Calculated properties

Ti$_{3}$Sb(100) (I4/mcm, No. 140), 10.4 Å film / r²SCAN / electronic density of states near the Fermi level (within about 0.2 eV) 1.230 states/eV per atom
Ta$_{2}$RuPt(001) (C2/m, No. 12), 14.5 Å film / r²SCAN / electronic density of states near the Fermi level (within about 0.2 eV) 0.766 states/eV per atom
Hf$_{2}$Ti$_{3}$CN$_{4}$(110) (I4mm, No. 107), 4.4 Å film / HSE06 (remark: doubtful) / electronic density of states near the Fermi level (within about 0.2 eV) 0.290 states/eV per atom
EuCd$_{2}$Sb$_{2}$(10$\bar{1}$1) (P$\bar{3}$m1, No. 164), 10.7 Å film / PBEsol (remark: doubtful) / electronic density of states near the Fermi level (within about 0.2 eV) 0.563 states/eV per atom
Zr$_{2}$TiCu(110) (P4/mmm, No. 123), 6.5 Å film / PBEsol / electronic density of states near the Fermi level (within about 0.2 eV) 1.515 states/eV per atom
Sc$_{6}$AgTe$_{2}$ (P$\bar{6}$2m, No. 189) / PBEsol / electronic density of states near the Fermi level (within about 0.2 eV) 1.111 states/eV per atom / Hill shear modulus 43.22 GPa / Hill-averaged Young's modulus 109.5 GPa / elastic stiffness c11 136.5 GPa / elastic stiffness c12 61.42 GPa / elastic stiffness c13 50.14 GPa
Ca$_{2}$GaSi(010) (Amm2, No. 38), 4.4 Å film / vdW-DF-cx / electronic density of states near the Fermi level (within about 0.2 eV) 0.516 states/eV per atom
La$_{4}$Zn$_{2}$O (I4/mmm, No. 139) / LDA / electronic density of states near the Fermi level (within about 0.2 eV) 0.513 states/eV per atom
CaMgIn(001) (Pnma, No. 62), 8.7 Å film / AM05 / electronic density of states near the Fermi level (within about 0.2 eV) 0.812 states/eV per atom
ScAuAg (I4mm, No. 107) / r2SCAN+SOC / electronic density of states near the Fermi level (within about 0.2 eV) 0.352 states/eV per atom / mean Fermi velocity ⟨v$_{F}$⟩ 5.638 10⁵ m/s
Rh$_{2}$B(001) (Pnnm, No. 58), 6.3 Å film / HISS+SOC / electronic density of states near the Fermi level (within about 0.2 eV) 0.479 states/eV per atom
CaNi$_{2}$In$_{2}$ (C2/m, No. 12) / rev-vdW-DF2 / electronic density of states near the Fermi level (within about 0.2 eV) 0.638 states/eV per atom
AgCuAu$_{2}$Sn$_{2}$(001) (Immm, No. 71), 13.5 Å film / r²SCAN (remark: doubtful) / electronic density of states near the Fermi level (within about 0.2 eV) 0.369 states/eV per atom
PdAuAg$_{4}$(100) (C2/m, No. 12), 12.8 Å film / HSE06 / electronic density of states near the Fermi level (within about 0.2 eV) 0.247 states/eV per atom
HfCuSi2 (P4/nmm), (100) surface, 5.5 Å film / r2SCAN-L / electronic density of states near the Fermi level (within about 0.2 eV) 0.552 states/eV per atom
LaGaAl$_{3}$(100) (I4mm, No. 107), 4.3 Å film / PBEsol (remark: doubtful) / electronic density of states near the Fermi level (within about 0.2 eV) 0.676 states/eV per atom